| formula | space group | case | theory | remark | result | lab value |
|---|---|---|---|---|---|---|
| ordered Ge0.25Sn0.75O2 | Immm, no. 71 | N_O center (site 3 of 3), on 1 of 16 sublattice sites | GGA-PBE | - | total spin moment per cell 1 μB; maximum atom-resolved spin moment 0.567 μB | - |
| MoAl12 | Im-3 | (001) surface, 11.3 Å film | GGA-PBEsol | - | surface energy γ 1.34 J m⁻² | - |
| pyrite-type nickel disulfide | - | P_S center, on 1 of 16 sublattice sites | MACE-MPA-0 (machine-learned potential) | - | substitutional energy -0.42 eV | - |
| LiCd3 | Pm-3m | - | MACE-MPA-0 (machine-learned potential) | - | ΔEf -0.17 eV atom⁻¹ | - |
| yttrium hexaboride | Pm-3m, no. 221 | Hf_Y center, on 1 of 8 sublattice sites | r²SCAN | - | lattice constant a 4.082 Å; average distance from the dopant site to its 24 nearest neighbors 2.991 Å; relative change in volume per atom -0.595 % | - |
| SnSi5C6 | P3m1, no. 156 | H_i^{0} center, 48-site supercell, all Δμ = 0 relative to the elemental phases | r²SCAN | doubtful: it includes the strain energy of another functional's geometry | formation energy 2.20 eV | - |
| PbSnSeTe(11-20) surface | R3m, no. 160 | 8.8 Å thick film | SCAN | - | ionization energy 4.72 eV | - |
| PdPtCd4Zn2 | Pmm2, no. 25 | v_Cd^{0} center (site 1 of 4), 32-site supercell, all Δμ = 0 relative to the elemental phases | SevenNet-l3i5 (machine-learned potential) | - | formation energy 0.67 eV | - |
| CdI2-type iron(II) bromide | - | 2D sheet, N = 4 layers | rev-vdW-DF2 | - | work function φ 5.42 eV | - |
| ordered Mg0.75Zn0.25O | C2/m, no. 12 | - | RPBE | - | theoretical minimum direct energy gap 3.780 eV | - |
| 2H-SiC | P63mc | Ge substituting for C, 1 in 18 | HSE06@PBE | - | theoretical widest band gap in the vicinity of the Fermi level 2.522 eV; theoretical energy gap between occupied and unoccupied states 2.522 eV | undoped SiC (2H, P63mc): band gap 3.3 eV (298 K, indirect, approximate) |
| In4GaAlN6 | P3m1 | - | r²SCAN | - | theoretical widest band gap in the vicinity of the Fermi level 0.634 eV; theoretical energy gap between occupied and unoccupied states 0.634 eV | - |